Calculated properties

underdense amorphous InGaZnO₄ of density 5.53 g/cm³, O atom (neighbours Ga at 1.82 Å (which has 4 O), Ga at 1.89 Å (3 O), In at 2.06 Å (5 O); 3.01 Å from the defect) at an O vacancy (charge 0; the missing O was bonded to 2 In, 1 Ga and 1 Zn; nearest metals Ga at 1.4 Å, Zn at 1.6 Å, In at 2.5 Å, In at 2.9 Å and Ga at 3.1 Å)
functional: r2SCAN
remark: not checked against measurements; a learned potential made the glass; with the core hole its sign may differ
initial-state ΔBE(O 1s) vs. the O mean in the defect-free film: 0.46 eV
initial-state O 1s core-level binding energy shift relative to the same atom in the defect-free structure: -0.39 eV